Calculated properties

formula & symmetry & system & functional & remark & result \\
\hline
orthorhombic HfNAt & Pmmn & 2D sheet, 2-layer slab & HSE06+D3 & - & average nearest-neighbor distance 2.421 Å; height difference Δz between the highest and lowest atoms 16.24 Å; average interlayer spacing 9.863 Å \\
CaZn2GaAl & I-4m2 & (100) surface, 6.1 Å film & hybrid DFT (HSE06) & doubtful: it includes the strain energy of another functional's geometry & specific surface energy 1.02 J/m^2 \\